Calculated properties

We ran GAM on tantalum gallium boride (Ta3Ga3B) [Imm2, no. 44] (remark: doubtful: the cell and its end members may not have kept one structure) and found that its formation energy referenced to the Immm phases of Ta3B4 and Ta3Ga4 is 306.8 meV per atom.